At the PBEsol level, Si: silicon with 1 B added and 3 Si removed, in charge state −1, structure 964f73 shows an energy difference ΔE with respect to the starting configuration of -0.33 eV.